r2SCAN+rVV10 gives a (111) slab of Ru8PdZn7Sb8 (space group Fm-3m) a γ_surf of 1.61 J/m^2.